DFT results

monoclinic Cu2Ga2Te3S (space group C2) / r2SCAN+rVV10 / formation energy from the elements -0.39 eV per atom
triclinic Rb2Zn(H2P2O7)2·2H2O (space group P-1) / r2SCAN / formation energy from the elements -1.88 eV per atom
tetragonal Ba2S3 (space group I41md) / r2SCAN+rVV10 / formation energy from the elements -1.96 eV per atom
C15 YbPt2 / r2SCAN / formation energy from the elements -1.12 eV per atom
monoclinic BaAg2SnSe2S2 (space group C2) / r2SCAN+rVV10 / formation energy from the elements -0.89 eV per atom
tetragonal KCeSe4 (space group P4/nbm) / r2SCAN+rVV10 / formation energy from the elements -1.36 eV per atom
delta′-strontium metasilicate / r2SCAN / formation energy from the elements -3.25 eV per atom [experiment: SrSiO3 (C2/c): formation enthalpy -1633.9 kJ/mol (298 K)]
gallium antimonide-I / r2SCAN+rVV10 / formation energy from the elements -0.21 eV per atom [experiment: formation enthalpy -44 kJ/mol (zincblende, 298 K)]
layered double perovskite Cs4CdSb2Cl12 / r2SCAN+rVV10 / formation energy from the elements -1.76 eV per atom
CrB-type yttrium monosilicide (space group Cmcm) / r2SCAN / formation energy from the elements -0.90 eV per atom [experiment: formation enthalpy -135 kJ/mol (298 K)]
hexagonal Ba5Ta2O9Cl2 (space group P63/mmc) / r2SCAN / formation energy from the elements -3.21 eV per atom
wurtz-stannite Ag2ZnSiS4 / r2SCAN / formation energy from the elements -0.60 eV per atom